DFT results

Cs2InBiI6 (R3), applied [1-100]–[0001] shear of +0.75% | PBEsol (remark: doubtful: the cell's symmetry or starting geometry may have kept it from a lower structure) | hole mass (harmonic mean over directions): 0.057 m_e | energy relative to the unstrained cell: 0.062 meV/atom | shear stress: 0.069 GPa
Ba2Cu2ZnO2S2 (I4/mmm) | r2SCAN | hole mass (harmonic mean over directions): 0.800 m_e
higher manganese silicide Mn4Si7, uniaxial strain ∥ [001]: +0.8% | HISS (remark: doubtful) | hole mass (harmonic mean over directions): 1.074 m_e
AgInSe2 (P4_2/m) | r2SCAN | hole mass (harmonic mean over directions): 0.823 m_e